With PBEsol, we obtain for titanium in an interstitial position (Ti_i) in NiSi2 (Fm-3m) (remark: not checked against measurements; the real crystal may never be dilute in its defects) a defect formation energy relative to the lowest-energy Ti site at the Si-rich limit where a native defect becomes spontaneous of 0.15 eV.